Calculated properties

Sn₂HgS₃ (I4/mmm) by rVV10 → enthalpy of formation -0.43 eV atom⁻¹
InGa₃N₄ (Pmm2) by DFT (PBEsol) → volume per atom 12.3 Å^3/atom